Computed values

Formula  Space group  measured  Theory  Remark  ΔE<sub>f</sub> [eV atom⁻¹]
K2ZrTaO6  Fm-3m  -  PBEsol  -  -2.63
BaCu2O2  I41/amd  -  MACE-MPA-0 (machine-learned potential)  -  -1.43
copper(II) sulphide (CuS)  C2/m  CuS (P63/mmc): formation enthalpy -53.1 kJ/mol (298 K)  HSE06  doubtful: it includes the strain energy of another functional's geometry  -0.09
Pd2Ir3Ni2  R3m  -  SevenNet-0 (machine-learned potential)  -  0.08
GaBAl<sub>3</sub>O<sub>8</sub>  Cm  -  LDA  doubtful: it includes the strain energy of another functional's geometry  -2.85
SrAlBr6  Fm-3m  -  rSCAN  doubtful: it includes the strain energy of another functional's geometry  -1.43
BiNa<sub>2</sub>CsSe<sub>4</sub>  I-42m  -  PBEsol  -  -0.66
Al<sub>4</sub>Ga<sub>2</sub>N<sub>3</sub>As<sub>3</sub>  P3m1  -  PET-OMat-S (machine-learned potential)  -  -0.39
BiInPd<sub>2</sub>Zr<sub>2</sub>  I-42d  -  mBEEF  -  -0.81
ZnAl<sub>2</sub>N  Cmcm  -  PET-OMat-S (machine-learned potential)  -  -0.36
Cs2ThI6  Fm-3m  -  r2SCAN  -  -1.82
Al<sub>3</sub>InP<sub>3</sub>N  Pmm2  -  r2SCAN  -  -0.64
N<sub>2</sub>S<sub>3</sub>O<sub>2</sub>  C2/c  -  rev-vdW-DF2  -  -0.27
CuZrF6  P-3  -  AM05  doubtful: it includes the strain energy of another functional's geometry  -2.90
ReS₇TeW₃  P3m1  -  SCAN+rVV10  -  -0.61
TiSn<sub>2</sub>O<sub>4</sub>  P4<sub>2</sub>/mbc  -  MACE-MPA-0 (machine-learned potential)  -  -2.19
trihydrogen hexacyanocobaltate (CoC<sub>6</sub>N<sub>6</sub>H<sub>3</sub>)  P-31m  -  PET-OMat-S (machine-learned potential)  -  0.21
ordered Ba<sub>0.25</sub>Ca<sub>0.75</sub>MgSbH  I4mm  -  vdW-DF2  doubtful: it includes the strain energy of another functional's geometry  -0.72
Pb<sub>2</sub>Co  Fddd  -  r2SCAN  doubtful: it includes the strain energy of another functional's geometry  0.34
GaSnMo<sub>6</sub>  P4/mmm  -  HSE06  -  0.20
Ta2Re7  P-3m1  -  HSE06  doubtful: it includes the strain energy of another functional's geometry  -0.06
Hf<sub>4</sub>C<sub>2</sub>AsS  P-6m2  -  MACE-MPA-0 (machine-learned potential)  -  -1.19
TiNi2Al5  Cm  -  AM05  doubtful: it includes the strain energy of another functional's geometry  -0.35
Sn<sub>2</sub>Cu<sub>2</sub>AgNi<sub>3</sub>  R3m  -  MACE-MPA-0 (machine-learned potential)  -  -0.01
AgSbF4  P4/mmm  -  vdW-DF-C09  doubtful: it includes the strain energy of another functional's geometry  -1.93
Y5P4Sb  R-3m  -  SevenNet-l3i5 (machine-learned potential)  -  -1.54
NiRhPt  P3m1  -  r2SCAN  -  0.03
IrKTe<sub>2</sub>  P-3m1  -  SevenNet-0 (machine-learned potential)  -  -0.55
AlV<sub>5</sub>  C2/m  -  RPA@r2SCAN  -  -0.09
Al<sub>2</sub>Fe<sub>7</sub>  P-3m1  -  r2SCAN  -  -0.17
NiCr<sub>4</sub>InSe<sub>8</sub>  F-43m  -  vdW-DF2  doubtful: the cell isn't fully relaxed  -0.48
AlAuSTe  I2<sub>1</sub>2<sub>1</sub>2<sub>1</sub>  -  LDA  doubtful: it includes the strain energy of another functional's geometry  -0.43